DFT results

When monoclinic ZrO2, space group P21/c (in-plane cell vectors of the polar phase's (011) plane scaled by +3% biaxial strain, own orientation of lowest energy) is calculated with HSE06 on r2SCAN+rVV10 geometries (remark: not checked against measurements), the energy above the polar Pca2_1 film is -12.6 meV per formula unit.
When tetragonal (P42/nmc) ZrO2 with uncompensated vacancies on 3.12% of the O sites (clamped to the polar phase's (001) plane at 0% biaxial strain, in its own lowest orientation, Zr32O62 cell) is calculated with r2SCAN+rVV10 (remark: this method missed its lab check), the energy above the polar Pca2_1 film is 25.6 meV per formula unit.
When the polar Pca2₁ phase of Hf0.5Zr0.5O2 with 12.5 cat.% Ga and compensating vacancies on 3.12% of O sites (epitaxially strained to the (001) plane of the polar phase at -2% biaxial strain, in its own lowest-energy orientation, single Hf14Zr14Ga4O62 SQS) is calculated with r2SCAN+rVV10 (remark: not checked against measurements), the energy above the polar Pca2_1 film is -20.7 meV per formula unit.
We ran r2SCAN+rVV10 on tetragonal P42/nmc Hf0.5Zr0.5O2 with Mg substituting 6.25% of the cation sites and charge-compensating vacancies on 3.12% of the O sites (epitaxially strained to the (111) plane of the polar phase at +2% biaxial strain, in its own lowest-energy orientation, single Hf15Zr15Mg2O62 SQS) (remark: this method missed its lab check; the tetragonal cell is distorted, and is tetragonal only on average) and found that its energy above the polar Pca2_1 film is -9.5 meV per formula unit.
When polar orthorhombic (Pca21) ZrO2 with Mg on 6.25% of the cation sites and compensating vacancies on 3.12% of the O sites (clamped to the polar phase's (001) plane at 0% biaxial strain, in its own lowest orientation, one quasi-random Zr30Mg2O62 cell) is calculated with DFT-r2SCAN (remark: not checked against measurements; the polar phase is strongly distorted; the best-oriented polar phase is strongly distorted), the energy above the polar Pca2_1 film is -1.9 meV per formula unit.
When N-substituted t-phase ZrO2 (space group P42/nmc), 3.12% of anion sites N, 1.56% of O sites vacant for charge compensation (Zr32O61N2 cell, energetically most favorable orientation of this phase when held to the polar phase's (001) plane at 0% equibiaxial strain) is calculated with DFT-r2SCAN (remark: the same calculation in r2SCAN+rVV10 missed its lab check), the energy above the polar Pca2_1 film is 22.7 meV per formula unit.
We ran DFT-r2SCAN on Hf0.5Zr0.5O2 in space group Pca2₁ (No. 29) (epitaxially strained to the (101) plane of the polar phase at +2% biaxial strain, in its own lowest-energy orientation, single Hf16Zr16O64 SQS) (remark: not checked against measurements) and found that its energy above the polar Pca2_1 film is 0.0 meV per formula unit.
We ran DFT-r2SCAN on tetragonal P42/nmc HfO2 with Ba substituting 6.25% of the cation sites and charge-compensating vacancies on 3.12% of the O sites (epitaxially strained to the (001) plane of the polar phase at +2% biaxial strain, in its own lowest-energy orientation, single Hf30Ba2O62 SQS) (remark: the same calculation in r2SCAN+rVV10 missed its lab check; the tetragonal cell is distorted, and is tetragonal only on average) and found that its energy above the polar Pca2_1 film is 6.6 meV per formula unit.
We ran HSE06 on r2SCAN+rVV10 geometries on monoclinic (P21/c) ZrO2 with In on 6.25% of the cation sites and compensating vacancies on 1.56% of the O sites (clamped to the polar phase's (001) plane at +2% biaxial strain, in its own lowest orientation, one quasi-random Zr30In2O63 cell) (remark: not checked against measurements) and found that its energy above the polar Pca2_1 film is -96.2 meV per formula unit.
When antipolar Pbca-HfO2 with 6.25% of the host cations replaced by neodymium and 1.56% of the oxygen sites left vacant to compensate (epitaxially strained to the (111) plane of the polar phase at +2% biaxial strain, in its own lowest-energy orientation, single Hf30Nd2O63 SQS) is calculated with DFT-r2SCAN (remark: not checked against measurements), the energy above the polar Pca2_1 film is -14.8 meV per formula unit.
When antipolar Pbca-Hf0.5Zr0.5O2 with 12.5% of the host cations replaced by scandium and 3.12% of the oxygen sites left vacant to compensate (epitaxially strained to the (001) plane of the polar phase at -2% biaxial strain, in its own lowest-energy orientation, single Hf14Zr14Sc4O62 SQS) is calculated with DFT-PBEsol (remark: not checked against measurements; the polar phase is strongly distorted), the energy above the polar Pca2_1 film is -33.4 meV per formula unit.
We ran DFT-r2SCAN on polar orthorhombic (Pca21) Hf0.5Zr0.5O2 with Y on 12.5% of the cation sites and compensating vacancies on 3.12% of the O sites (clamped to the polar phase's (001) plane at -2% biaxial strain, in its own lowest orientation, one quasi-random Hf14Zr14Y4O62 cell) (remark: not checked against measurements) and found that its energy above the polar Pca2_1 film is -23.9 meV per formula unit.